DFT results

rutile tin dioxide, Sn vacancy (V<sub>Sn</sub>), charge -2, spin 1, about Ci symmetry, nucleus: O with 2 Sn at 2.07 to 2.10 Å, with the most spin, mean of 2 alike by HSE06 hybrid DFT (remark: this charge is never the stable one) → isotropic ¹⁷O hyperfine constant A<sub>iso</sub> -25.4 MHz, A<sub>dip</sub>(¹⁷O) (A∥ = A<sub>iso</sub> + 2A_dip) -67.0 MHz, eQV_zz/h at the ¹⁷O nucleus -14.3 MHz, η 0.69, Voronoi spin population of the atom 0.917 electrons, s-orbital spin population in the atom's PAW sphere 0.013 electrons
sinoite (disilicon dinitride oxide), O vacancy (V<sub>O</sub>), charge +1, spin 1/2, about Cs symmetry, nucleus: O with 2 Si at 1.62 to 1.63 Å, 3.68 Å from the atom with the most spin, mean of 2 alike by r2SCAN on HSE06 geometries (remark: this charge is never the stable one; in a test radical the isotropic part was over 25% off the all-electron value) → isotropic ¹⁷O hyperfine constant A<sub>iso</sub> -3.48 MHz, A<sub>dip</sub>(¹⁷O) (A∥ = A<sub>iso</sub> + 2A_dip) -0.46 MHz
bixbyite In2O3 in Ia-3, interstitial N, charge +1, spin 1, about C1 symmetry, nucleus: O with 1 N at 1.25 Å and 2 In at 2.19 to 2.36 Å, part of the defect, 1.25 Å from the atom with the most spin by HSE06 hybrid DFT → isotropic ¹⁷O hyperfine constant A<sub>iso</sub> -28.8 MHz, A<sub>dip</sub>(¹⁷O) (A∥ = A<sub>iso</sub> + 2A_dip) 29.0 MHz, eQV_zz/h at the ¹⁷O nucleus -7.04 MHz, η 0.34, Voronoi spin population of the atom 0.619 electrons, s-orbital spin population in the atom's PAW sphere 0.010 electrons
low quartz (silica), P–As defect pair (P<sub>Si</sub>–As<sub>Si</sub>), charge -1, spin 1/2, about C1 symmetry, nucleus: O with 1 P at 1.45 Å, 2.76 Å from the atom with the most spin by HSE06 hybrid DFT (remark: this charge is never the stable one) → isotropic ¹⁷O hyperfine constant A<sub>iso</sub> -50.4 MHz, A<sub>dip</sub>(¹⁷O) (A∥ = A<sub>iso</sub> + 2A_dip) -2.97 MHz, eQV_zz/h at the ¹⁷O nucleus -4.25 MHz, η 0.21, Voronoi spin population of the atom 0.045 electrons, s-orbital spin population in the atom's PAW sphere 0.005 electrons